1. (101) surface of α-cristobalite SiO₂ with 4.9 Q³ silanols/nm², band of the Si-O stretch of OH bonded to Hf and Si (mixed with the torsion of OH bonded to Si; 2 modes per cell) at the reacting site after the step O-HfCl3* + H2O → O-HfCl2(OH)* + HCl (earlier: HfCl4 binds at O-H and loses Cl as HCl), 1.6 nm² supercell: r²SCAN+rVV10 (remark: the product may have lower forms) average length of the stretching bonds 1.676 Å, Cartesian interatomic force constant along the bond 18.8 eV/Å², participation of the named motion in the band 49 %
2. OH-terminated α-Al₂O₃(0001) with 15.3 bridging OH nm⁻², band of the O-H stretch of hydrogen-bonded OH bonded to two Al (the higher in wavenumber of 2 such; one mode per cell) at the reacting site after the step O-H* + O-HfCl3* → (O)2HfCl2* + HCl (earlier: HfCl4 binds at O-H and loses Cl as HCl), 1.4 nm² supercell: rev-vdW-DF2 (remark: the product may have lower forms) average length of the stretching bonds 0.981 Å
3. otherwise H-saturated Si(110) surface, band of the symmetric Sn-Cl stretch of Cl bonded to Sn (mixed with the motion of the slab's own bonds; 2 modes per cell) at the reacting site after the step SnCl4(g) → SnCl3* + Cl* (at two bonded surface atoms (bare Si and bare Si)), 1.3 nm² supercell: DFT-PBEsol (remark: the product may have lower forms) average length of the stretching bonds 2.346 Å
4. amorphous InGaZnO4 with 6.9 OH per nm², band of the Si-H stretch of SiH2 bonded to N and O (the lower in wavenumber of 2 such; one mode per cell) at the reacting site before the step O-H* + O-SiH2(NHtBu)* → (O)2SiH2* + tBuNH2 (earlier: SiH2(NHtBu)2 binds at O-H and loses NHtBu as tBuNH2), 1.2 nm² cell: r²SCAN+rVV10 (remark: one small patch, and a learned potential made the glass) average length of the stretching bonds 1.493 Å, Cartesian interatomic force constant along the bond 15.3 eV/Å²
5. otherwise H-covered 4H-SiC(11-20), band of the Si-H stretch of SiH bonded to three C (the lower in wavenumber of 2 such; one mode per cell) beside the reacting site before the step SiH4(g) → SiH3* + H* (at two bonded surface atoms (bare Si and bare C)), 1.1 nm² cell: DFT-PBEsol average length of the stretching bonds 1.510 Å
6. (0001) face of beta-Si₃N₄ carrying 6.0 NH₂ sites and 6.0 NH sites per nm², band of the N-C stretch of CH3 bonded to N (mixed with the C-C stretch of CH3 bonded to C; the 3rd highest in wavenumber of 3 such; 2 modes per cell) at the reacting site after the step N-H* + Hf(NEtMe)4 → N-Hf(NEtMe)3* + HNEtMe, 1.5 nm² supercell: r²SCAN+rVV10 (remark: the product may have lower forms) average length of the stretching bonds 1.457 Å, Cartesian interatomic force constant along the bond 18.8 eV/Å², participation of the named motion in the band 40 %
7. adsorbate-free Si₀.₇₅Ge₀.₂₅(001)-2×1, band of the Si-P stretch of PH2 bonded to Si (mixed with the motion of the slab's own bonds; one mode per cell) at the reacting site after the step PH3(g) → PH2* + H* (at the two atoms of one dimer (bare Si and bare Si)), 2.4 nm² supercell: DFT-PBEsol (remark: the product may have lower forms) average length of the stretching bonds 2.272 Å
8. bare InP(110), band of the antisymmetric C-H stretch of CH3 bonded to Si (6 modes per cell) at the reacting site after the step SiMe3(NMe2) → SiMe3* + NMe2*, 1.5 nm² cell: DFT-PBEsol (remark: the product may have lower forms) average length of the stretching bonds 1.104 Å
9. adsorbate-free Ru(0001), band of the O-C stretch of CH3 bonded to O (one mode per cell) at the reacting site before the step OMe* + H* → MeOH (earlier: MeOH dissociates at a bond to H), 1.0 nm² supercell: rev-vdW-DF2 average length of the stretching bonds 1.438 Å
10. bare Mo(110), band of the Al-C stretch of CH3 bonded to Al (one mode per cell) at the reacting site after the step AlHMe2 → AlMe2* + H*, 1.1 nm² cell: r²SCAN+rVV10 (remark: the product may have lower forms) average length of the stretching bonds 1.955 Å, Cartesian interatomic force constant along the bond 11.4 eV/Å²
11. hydroxylated monoclinic HfO2(-111), with 2.3 terminal OH and 2.3 bridging OH per nm², band of the antisymmetric C-H stretch of CH2 bonded to two C (mixed with the antisymmetric C-H stretch of CH2 bonded to C and Si; one mode per cell) at the reacting site after the step O-H* + Si(nPr)Cl3 → O-Si(nPr)Cl2* + HCl, 1.3 nm² cell: r²SCAN+rVV10 (remark: the product may have lower forms) average length of the stretching bonds 1.095 Å, Cartesian interatomic force constant along the bond 28.9 eV/Å², participation of the named motion in the band 58 %
12. adsorbate-free Rh(111), band of the N-H stretch of NH bonded to N and two Rh (one mode per cell) at the reacting site after the step N2H4 → NHNH2* + H* (N2H4 dissociates at a bond to H), 1.0 nm² supercell: r²SCAN+rVV10 (remark: the product may have lower forms) average length of the stretching bonds 1.019 Å, Cartesian interatomic force constant along the bond 39.3 eV/Å²
13. hydroxylated (1̄11) face of monoclinic-phase ZrO₂ with bridge-bonded OH at an areal density of 4.5 nm⁻², band of the Hf-O stretch of O bonded to Hf and three Zr (mixed with the Zr-O stretch of O bonded to Hf and three Zr; Zr-O stretch of O bonded to Hf and Zr; one mode per cell) at the reacting site before the step O-HfCl3* + H2O → O-HfCl2(OH)* + HCl (earlier: HfCl4 binds at O-H and loses Cl as HCl), 1.3 nm² supercell: rev-vdW-DF2 average length of the stretching bonds 2.111 Å